DFT results

amorphous InGaZnO4, O vacancy (charge +1; the missing O was bonded to 2 Ga and 1 Zn; nearest metals Ga at 1.7 Å, Zn at 1.9 Å, In at 2.8 Å, Ga at 2.8 Å and In at 3.4 Å) by HSE06 on r2SCAN geometries (remark: not checked against measurements; a learned potential made the glass; this form is never the stable one in HSE06) -> overall ESR hyperfine broadening from In, Ga and H nuclei (standard deviation σ) 62.7 mT, standard deviation of the complete electron paramagnetic resonance line shape from hyperfine coupling to all indium, gallium and hydrogen nuclei but the single largest contributor 15.6 mT, spin participation ratio (as a fraction of a cell of about 170 atoms) 0.038
In-Ga-Zn oxide (amorphous, 2:3:1 metal atomic ratio), O vacancy (charge +1; the missing O was bonded to 2 In, 1 Ga and 1 Zn; nearest metals Zn at 1.6 Å, In at 1.9 Å, In at 2.4 Å, Ga at 2.6 Å and Ga at 3.7 Å) by DFT (r2SCAN) (remark: not checked against measurements; a learned potential made the glass; it may ionize in a larger cell; this form is never the stable one in HSE06) -> overall ESR hyperfine broadening from In, Ga and H nuclei (standard deviation σ) 555.3 mT, standard deviation of the complete electron paramagnetic resonance line shape from hyperfine coupling to all indium, gallium and hydrogen nuclei but the single largest contributor 20.6 mT, spin participation ratio (as a fraction of a cell of about 170 atoms) 0.038